r2SCAN gives orthorhombic AlMo$_6$W$_5$ in Immm, no. 71 a lightness (L*) of 80, a CIELAB red-green coordinate a* of 1, a b* coordinate in CIELAB colour space of 3 and a CIELAB chroma C* of 3. r2SCAN gives cubic Ga$_{12}$CoSc$_4$ in Im-3m, no. 229 a lightness (L*) of 80, a CIELAB red-green coordinate a* of 0.00, a b* coordinate in CIELAB colour space of 1 and a CIELAB chroma C* of 1. r2SCAN+rVV10 gives tetragonal BiAu$_2$La$_2$ in P4/mbm, no. 127 a lightness (L*) of 77, a CIELAB red-green coordinate a* of 3, a b* coordinate in CIELAB colour space of 0.00 and a CIELAB chroma C* of 3. r2SCAN gives MnFe3Co4 in Im-3m a lightness (L*) of 78, a CIELAB red-green coordinate a* of 3, a b* coordinate in CIELAB colour space of 0.00 and a CIELAB chroma C* of 3. r2SCAN+rVV10 gives Sr3Pd2Sb4 in C2/m a lightness (L*) of 71, a CIELAB red-green coordinate a* of 2, a b* coordinate in CIELAB colour space of 0.00 and a CIELAB chroma C* of 2. r2SCAN predicts that tetragonal GaRh$_2$Sc$_3$ in P4/mmm, no. 123 has a lightness (L*) of 74, a CIELAB red-green coordinate a* of 3, a b* coordinate in CIELAB colour space of 8 and a CIELAB chroma C* of 9. r2SCAN predicts that Ba2MgPt4In3 in P-4m2 has a lightness (L*) of 80, a CIELAB red-green coordinate a* of 0.00, a b* coordinate in CIELAB colour space of 16 and a CIELAB chroma C* of 16. r2SCAN predicts that tetragonal Ga$_2$InPd$_9$ in P4/mmm, no. 123 has a lightness (L*) of 85, a CIELAB red-green coordinate a* of -2, a b* coordinate in CIELAB colour space of 5 and a CIELAB chroma C* of 6. r2SCAN gives tetragonal AuPt$_4$La$_2$P$_3$ in P-4m2, no. 115 a lightness (L*) of 74, a CIELAB red-green coordinate a* of -2, a b* coordinate in CIELAB colour space of -1 and a CIELAB chroma C* of 2. r2SCAN gives tetragonal Cu$_2$HfCa in P4/mmm, no. 123 a lightness (L*) of 76, a CIELAB red-green coordinate a* of -7, a b* coordinate in CIELAB colour space of 16 and a CIELAB chroma C* of 17. r2SCAN predicts that Ca2LaCu6 in P6/mmm has a lightness (L*) of 80, a CIELAB red-green coordinate a* of 7, a b* coordinate in CIELAB colour space of 7 and a CIELAB chroma C* of 10. r2SCAN gives hexagonal Al$_3$CuRhNiZr$_3$ in P-6, no. 174 a lightness (L*) of 81, a CIELAB red-green coordinate a* of -2, a b* coordinate in CIELAB colour space of 6 and a CIELAB chroma C* of 7. r2SCAN predicts that tetragonal ZnY$_4$S$_3$ in I4/mmm, no. 139 has a lightness (L*) of 69, a CIELAB red-green coordinate a* of 4, a b* coordinate in CIELAB colour space of 6 and a CIELAB chroma C* of 7. r2SCAN gives rhombohedral AlZn$_{16}$Zr$_2$ in R3m, no. 160 a lightness (L*) of 80, a CIELAB red-green coordinate a* of 2, a b* coordinate in CIELAB colour space of -1 and a CIELAB chroma C* of 2. r2SCAN gives tetragonal Ag$_4$Si in P-42$_1$c, no. 114 a lightness (L*) of 84, a CIELAB red-green coordinate a* of -2, a b* coordinate in CIELAB colour space of 0.00 and a CIELAB chroma C* of 2. r2SCAN predicts that orthorhombic Mo$_2$Ti$_4$Si$_5$ in Ibam, no. 72 has a lightness (L*) of 76, a CIELAB red-green coordinate a* of -1, a b* coordinate in CIELAB colour space of 1 and a CIELAB chroma C* of 1. r2SCAN predicts that tetragonal praseodymium indium germanide Pr2InGe2 in P4/mbm has a lightness (L*) of 78, a CIELAB red-green coordinate a* of 2, a b* coordinate in CIELAB colour space of 1 and a CIELAB chroma C* of 2. r2SCAN gives orthorhombic Pd$_2$YbSi in Pnma, no. 62 a lightness (L*) of 77, a CIELAB red-green coordinate a* of -4, a b* coordinate in CIELAB colour space of 6 and a CIELAB chroma C* of 7. r2SCAN+rVV10 gives tetragonal GaAg$_2$GeSe$_4$ in I-4, no. 82 a lightness (L*) of 60, a CIELAB red-green coordinate a* of -1, a b* coordinate in CIELAB colour space of -4 and a CIELAB chroma C* of 4. r2SCAN predicts that rhombohedral AlPd$_2$Sr in R-3m, no. 166 has a lightness (L*) of 77, a CIELAB red-green coordinate a* of 6, a b* coordinate in CIELAB colour space of 6 and a CIELAB chroma C* of 9. r2SCAN gives rhombohedral Ta$_3$TiSc$_3$N$_8$ in R-3m, no. 166 a lightness (L*) of 57, a CIELAB red-green coordinate a* of 32, a b* coordinate in CIELAB colour space of -5 and a CIELAB chroma C* of 33. r2SCAN predicts that orthorhombic SnCuY in Pnma, no. 62 has a lightness (L*) of 74, a CIELAB red-green coordinate a* of 2, a b* coordinate in CIELAB colour space of 5 and a CIELAB chroma C* of 6. r2SCAN predicts that monoclinic Zr$_2$HfSc$_3$N$_6$ in C2/m, no. 12 has a lightness (L*) of 82, a CIELAB red-green coordinate a* of 11, a b* coordinate in CIELAB colour space of 82 and a CIELAB chroma C* of 83. r2SCAN predicts that TaW8 in I4/mmm has a lightness (L*) of 79, a CIELAB red-green coordinate a* of 1, a b* coordinate in CIELAB colour space of 3 and a CIELAB chroma C* of 3. r2SCAN gives orthorhombic Al$_2$Y$_2$GeSi in Amm2, no. 38 a lightness (L*) of 77, a CIELAB red-green coordinate a* of 2, a b* coordinate in CIELAB colour space of -2 and a CIELAB chroma C* of 2. r2SCAN gives tetragonal AgRu$_2$La$_3$ in P4/mmm, no. 123 a lightness (L*) of 79, a CIELAB red-green coordinate a* of -1, a b* coordinate in CIELAB colour space of -1 and a CIELAB chroma C* of 2. r2SCAN predicts that tetragonal Ga$_2$V$_2$Ta in P4/mbm, no. 127 has a lightness (L*) of 77, a CIELAB red-green coordinate a* of 1, a b* coordinate in CIELAB colour space of 1 and a CIELAB chroma C* of 1. r2SCAN gives tetragonal AuIrSr$_4$ in P4/mmm, no. 123 a lightness (L*) of 81, a CIELAB red-green coordinate a* of 2, a b* coordinate in CIELAB colour space of 7 and a CIELAB chroma C* of 7. r2SCAN predicts that orthorhombic NbZr$_3$N$_3$ in Cmcm, no. 63 has a lightness (L*) of 78, a CIELAB red-green coordinate a* of 0.00, a b* coordinate in CIELAB colour space of 3 and a CIELAB chroma C* of 3. r2SCAN gives cubic InZnCuPd in F-43m, no. 216 a lightness (L*) of 72, a CIELAB red-green coordinate a* of 30, a b* coordinate in CIELAB colour space of 0.00 and a CIELAB chroma C* of 30. r2SCAN predicts that tetragonal Sn$_2$AuCuLa in P4/nmm, no. 129 has a lightness (L*) of 80, a CIELAB red-green coordinate a* of 1, a b* coordinate in CIELAB colour space of 1 and a CIELAB chroma C* of 1. r2SCAN predicts that monoclinic Zn$_2$RhLa$_8$ in C2/m, no. 12 has a lightness (L*) of 84, a CIELAB red-green coordinate a* of -1, a b* coordinate in CIELAB colour space of 3 and a CIELAB chroma C* of 3.